{"formula": "α-quartz SiO2", "sg": "P3221", "case": "B on Si's site next to interstitial H, net spin 1 μB at charge -1 and 0 μB at charge -2", "xc": "DD-r2SCAN", "remark": "one charge is never the lowest (negative U); it has rearranged away from the named sites; the pair isn't bound at some charges", "mass-weighted atomic displacement between the relaxed -1 and -2 charge states [amu^½ Å]": 4.60, "maximum displacement of any atom between the q = -1 and q = -2 geometries [Å]": 0.61}